First-principles data

formula & symmetry & system & theory & calculated energy gap [eV] \\
\hline
Ga2CuAg & Pmm2, orthorhombic & - & WC & 0.00 \\
TaLi7O6 & R3, rhombohedral & +2.4% biaxial strain in the (0001) plane & GGA-PBEsol & 4.40 \\
CdZnSr2O2Te2 & Cm, monoclinic & - & HSE & 2.36 \\
C15 Co2Zr & - & +0.8% uniaxial strain along [001] & TM & 0.00 \\
Tl4NaBr3I2 & C2/m, monoclinic & - & rev-vdW-DF2 & 2.31 \\
Al7Ag & P4/mmm, tetragonal & - & BEEF-vdW & 0.00 \\
Mg3ZnS3Se & R3m, rhombohedral & +1.5% biaxial strain in the (11-20) plane & HSE & 3.13 \\
Cs2Y2S3Te & P3m1 & -4.5% biaxial strain in the (0001) plane & SCAN & 0.64 \\
half-Heusler BiPtEr & - & - & LDA & 0.00 \\
BiTeF & R-3m & - & GGA-PBEsol & 0.44 \\
AuMo2C & R-3m, rhombohedral & - & SOGGA & 0.00 \\
HgZnSeTe & P3m1, trigonal & +1.5% biaxial strain in the (001) plane & HSE & 0.23 \\